With r2SCAN+rVV10, we obtain for Pm-3m FeCo(110) on Pnma NiSi(001) a W_sep of 3.72 J m-2, a shortest film–substrate distance of 2.28 Å and a contact potential difference (CPD) of 0.41 eV.